Simulation summary

HSE run on cubic ZnTe, Ag interstitial (remark: a lower state may be missing; this method missed its lab check) finished: maximum stable charge state, q_max = 1 e
HSE run on HfZrO4 (P-1), Co on Zr's site, an ordered alloy (remark: this method missed its lab check) finished: maximum stable charge state, q_max = 1 e, lower end of the stable charge-state range = -2 e
DD-RSH-CAM run on rutile TiO2, Al substitutional on Ti (remark: this method missed its lab check) finished: maximum stable charge state, q_max = 1 e, lower end of the stable charge-state range = -1 e
DD-RSH-CAM run on γ-InSe (No. 160), Ni interstitial (remark: a lower state may be missing; a further charge may be stable; this method missed its lab check) finished: maximum stable charge state, q_max = 2 e, lower end of the stable charge-state range = 0.00 e
DD-RSH-CAM run on rhombohedral Bi2Te3 (No. 166), Sn substitutional on Te, site 6c, coordination 3 Bi + 2 Te, d_mean = 3.36 Å (remark: a further charge may be stable; a charge may not be stable; this method missed its lab check) finished: maximum stable charge state, q_max = 0.00 e
DD-RSH-CAM run on Si2CN4 (No. 41), W interstitial (remark: a lower state may be missing; the carriers may be the host's own; a charge may not be stable; this method missed its lab check) finished: maximum stable charge state, q_max = 4 e, lower end of the stable charge-state range = -3 e
r²SCAN+rVV10 with HSE06 band edges run on Bi3SbTe6 (R-3m), interstitial Si, an ordered alloy (remark: a lower state may be missing; a further charge may be stable; this method missed its lab check) finished: maximum stable charge state, q_max = 4 e, lower end of the stable charge-state range = 0.00 e
r²SCAN with HSE06 band edges run on tetragonal TiPbO3, Mn substitutional on Pb (remark: a further charge may be stable; this method missed its lab check) finished: maximum stable charge state, q_max = 1 e, lower end of the stable charge-state range = 0.00 e
DD-RSH-CAM run on BN (No. 216), Gd substitutional on B (remark: a charge may not be stable) finished: maximum stable charge state, q_max = 2 e
HSE run on 2H-WS2 (P63/mmc), Au on W's site (remark: a charge may not be stable) finished: maximum stable charge state, q_max = 1 e
r²SCAN+rVV10 with HSE06 band edges run on In3AlAs4 (P-43m), Nb on Al's site, an ordered alloy (remark: a charge may not be stable) finished: maximum stable charge state, q_max = 2 e
HSE run on antimonselite (Sb2Se3), vanadium substitutional on Sb, Wyckoff position 4c, coordinated by 5 Se at an average distance of 2.84 Å (remark: this method missed its lab check) finished: maximum stable charge state, q_max = 1 e